Computed values

[r²SCAN+rVV10] Ni₂Sc₃Si₃ [Cmcm, No. 63]: total magnetic moment per atom = 0.00 Bohr magnetons per atom